* interstitial Ir atom in low-density a-SiO$_{2}$, charge 0, mean over cells' lowest sites: r2SCAN (remark: this method missed its lab check; the glass is a bond-switching model) NN distance around Ir 1.89 angstrom
* added Ir atom in a-Zn$_{2}$SiO$_{4}$, charge -1, mean over cells' lowest sites: r2SCAN (remark: this method missed its lab check; a learned potential made the glass) NN distance around Ir 2.02 angstrom